Calculated properties

Within DFT (PBEsol), Fe2VGe in Fm-3m is found to have a K_0 of 236 GPa.
RbPbCl3 in P6_3/mmc was studied in r2SCAN+rVV10, where its calculated density equals 3.56 g/cm³, its decomposition energy (negative if stable) equals 148 meV/atom and its cohesive energy per atom equals 3.24 eV/atom.
Mn22IrB6 in Fm-3m was studied in DFT (r2SCAN), where its K_0 equals 124 GPa.
Within DFT (r2SCAN), SrPtAs2O5 in Cm is found to have a computed band-gap energy of 3.06 eV.
ZrNb2O5 in P-1 was studied in DFT (r2SCAN), where its max. atomic moment equals 0.38 Bohr magnetons, its saturation magnetic polarisation J_s equals 0.00 T and its energy by which FM order is favored over the best competing order equals -3 meV per magnetic atom.
Within DFT (r2SCAN), Hf2VN4 in C2/m is found to have a max. atomic moment of 0.50 Bohr magnetons, a saturation magnetic polarisation J_s of 0.00 T and an energy by which FM order is favored over the best competing order of -16 meV per magnetic atom.
Ta2O5 in I4_1/amd was studied in r2SCAN+U+rVV10, where its calculated density equals 7.63 g/cm³. Experiment gives Ta2O5 (tantite) a density of 8.45 g/cm³ (calculated from X-ray cell).
Fe3TiN4 in I-42m was studied in PBEsol+DMFT at 600 K with a fixed double counting, paramagnetic, where its PM-state E_gap (DMFT) equals 0.0 eV, its largest DMFT instantaneous on-site magnetic moment (z component) equals 2.76 Bohr magnetons and its max. long-lived local moment m_z (DMFT, PM phase) equals 2.25 Bohr magnetons.
CoIr3 in I4/mmm was studied in DFT (r2SCAN), where its formation energy equals 0.00 eV/atom.
Within PBEsol+DMFT at 600 K with a fixed double counting, LaCrCo8Si4 in I4/mcm (double counting: fixed, bands: pbesol, kelvin: 600) is found to have a minimum of the magnetic-ion character at the VBM and at the CBM (DMFT, 0 if gapless or if the gap is set by a wide band) of 0.00 %.
RbLuSb2O7 in Imma was studied in hybrid DFT (HSE06), where its computed band-gap energy equals 3.39 eV.
Within DFT (r2SCAN), Co3SnSi in P-6m2 is found to have a computed band-gap energy of 0.00 eV.